First-principles data

According to DFT (LDA), Mo3Al5 (space group Cmmm) has an E_form of -0.2 eV per atom.

At the r2SCAN+rVV10 level, NiAlF6 (space group C2/m) shows a mass density of 3.861 g/cc, an average distance from each atom to its closest neighbor of 1.797 Å, a cell length a of 4.644 Å, a cell parameter along the c axis of 4.647 Å, a lattice parameter β (conventional cell) of 106.0 degrees and a mean distance d_avg of the 6 nearest atoms from the Ni site of 1.870 Å.

According to DFT-PBEsol, InN has a lowest zone-centre optic mode frequency (negative when imaginary) of 83.91 1/cm.

According to r2SCAN+rVV10, Mo2ZrS3Te3 (space group P3m1) has a density of states within about 0.2 eV of the Fermi energy of 0.375 states/eV per atom, a VRH shear modulus G of 25.06 GPa, a Young's modulus E in the Hill approximation of 62.09 GPa, a C11 of 118.3 GPa, a C12 of 21.52 GPa and a C13 of 19.42 GPa.